Crystal & Symmetry & System & Theory & Remark & Defect formation enthalpy ΔH$_f$ [eV] \\
\hline
tetragonal CdAl$_2$Te$_4$ & P$\bar{4}$2m & neutral Al on the Cd site, 28-atom cell, from the pure elements & GGA-PBEsol & doubtful & 0.78 \\
tetragonal TaW$_2$Mo$_4$ & I4mm & neutral W on the Ta site, 35-atom cell, from the pure elements & r²SCAN+SOC & - & 0.50 \\
GaAlAs2 & Cm & neutral As-on-Ga antisite, 40-atom cell, from the pure elements & DFT-LDA & doubtful: it includes the strain energy of another functional's geometry & 0.34 \\
orthorhombic Sn$_2$GeSi$_9$ & Pmm2 & neutral Si on the Ge site, 48-atom cell, from the pure elements & r2SCAN meta-GGA & - & 0.00 \\
D019 Mg$_3$Y & - & neutral Mg interstitial, 24-atom cell, Y-rich & DFT-LDA & doubtful: it includes the strain energy of another functional's geometry & 1.13 \\
hexagonal Y$_3$O & P6$_3$22 & neutral N interstitial, 24-atom cell, Y-rich & r²SCAN+D3(BJ) & - & -3.55 \\
monoclinic lutetium pyrogermanate & C2/m & neutral Lu monovacancy, 33-atom cell, from the pure elements & DFT-LDA & doubtful: it includes the strain energy of another functional's geometry & 15.33 \\
cubic Hf$_6$Zr$_2$N & Fm$\bar{3}$m & neutral Zr monovacancy, 36-atom cell, from the pure elements & rev-vdW-DF2 & doubtful: it includes the strain energy of another functional's geometry & 2.79 \\
triclinic PbSnSe$_2$ & P$\bar{1}$ & neutral Pb monovacancy, 32-atom cell, from the pure elements & PET-OMAD-S (machine-learned potential) & - & 0.98 \\
Cd6SSe3Te2 & Pm & neutral Se-on-Te antisite (site 1 of 2), 24-atom cell, from the pure elements & SCAN & doubtful: it includes the strain energy of another functional's geometry & -0.49 \\
tetragonal LaTi$_2$Ir$_2$ & I4/mmm & neutral Ir monovacancy, 25-atom cell, from the pure elements & BEEF-vdW & doubtful: it includes the strain energy of another functional's geometry & 3.78 \\
orthorhombic Zn$_7$Se$_6$Te & Imm2 & neutral Se monovacancy (site 1 of 3), 28-atom cell, from the pure elements & GGA-PBEsol & - & 3.46 \\
monoclinic Sr$_3$Ag$_8$In$_3$ & C2/m & neutral In on the Ag site (6-fold site), 28-atom cell, from the pure elements & GGA-PBEsol & - & -0.30 \\
Cs2PbF6 & P-3m1 & neutral Pb interstitial, 27-atom cell, from the pure elements & GGA-PBEsol & - & -1.04 \\
AuCuIn4 & P4/mmm & neutral Cu vacancy, 24-atom cell, from the pure elements & PET-OMAD-S (machine-learned potential) & - & 0.53 \\
monoclinic NiAg$_8$In$_5$ & Pm & neutral In monovacancy (site 5 of 5), 28-atom cell, from the pure elements & HSE06 hybrid DFT & doubtful: it includes the strain energy of another functional's geometry & 0.69 \\
triclinic MgCd$_4$S$_3$Se$_2$ & P1 & neutral Se on the S site (next to 1 Cd and 3 Mg), 30-atom cell, from the pure elements & SOGGA & doubtful: it includes the strain energy of another functional's geometry & 0.26 \\
monoclinic HfTa$_3$N$_6$ & P2$_1$/m & neutral Ta monovacancy (site 3 of 3), 40-atom cell, from the pure elements & GGA-PBEsol & - & 7.19 \\
orthorhombic W$_3$RhB$_3$ & Cmcm & neutral B interstitial, 42-atom cell, from the pure elements & HSE06 hybrid DFT & doubtful: it includes the strain energy of another functional's geometry & 3.26 \\
trigonal RuAl$_6$Si$_2$ & P31m & neutral Si monovacancy, 27-atom cell, from the pure elements & MACE-MPA-0 (machine-learned potential) & - & 0.89 \\
trigonal Pb$_2$SnS$_2$Te & P3m1 & neutral Te on the Pb site (site 2 of 4), 36-atom cell, from the pure elements & rMS-RPBEl & doubtful: it includes the strain energy of another functional's geometry & 1.57 \\
tetragonal La$_2$Pd$_3$AgP$_4$ & P$\bar{4}$m2 & neutral Pd on the Ag site, 40-atom cell, from the pure elements & HSE06 hybrid DFT & doubtful: it includes the strain energy of another functional's geometry & -1.22 \\
rhombohedral In$_2$Al$_3$N$_5$ & R3m & neutral N monovacancy (site 4 of 5), 40-atom cell, from the pure elements & GGA-PBEsol & - & 3.96 \\
monoclinic MgCd$_4$Se$_2$Te$_3$ & Cm & neutral Se on the Te site (next to 3 Cd and 1 Mg), 30-atom cell, from the pure elements & r2SCAN meta-GGA & - & -0.45 \\